In3Ga3AsSb5 [Pmm2, orthorhombic] | TPSS (remark: doubtful: it includes the strain energy of another functional's geometry) | formation energy from the elements: 0.01 eV atom⁻¹
W2TaS2Se2Te2 [P3m1, trigonal] | LDA (remark: doubtful: it includes the strain energy of another functional's geometry) | formation energy from the elements: -0.58 eV atom⁻¹
double perovskite Ba2MgMoO6 | LAK (remark: doubtful: it includes the strain energy of another functional's geometry) | formation energy from the elements: -2.94 eV atom⁻¹
BaCu2Si [Pmmn, orthorhombic] | TM (remark: doubtful: it includes the strain energy of another functional's geometry) | formation energy from the elements: -0.25 eV atom⁻¹
W2TaSe6 [Cm, monoclinic] | MACE-MPA-0 (machine-learned potential) (remark: doubtful: it includes the strain energy of another functional's geometry) | formation energy from the elements: -0.65 eV atom⁻¹
mercury indium selenide [I-4, tetragonal] | WC (remark: doubtful: it includes the strain energy of another functional's geometry) | formation energy from the elements: -0.43 eV atom⁻¹
CrZn [P4/mmm, tetragonal] | SevenNet-l3i5 (machine-learned potential) (remark: not the ground state) | formation energy from the elements: 0.16 eV atom⁻¹
TlIn4I5 [R-3m, rhombohedral] | PBEsol | formation energy from the elements: -0.58 eV atom⁻¹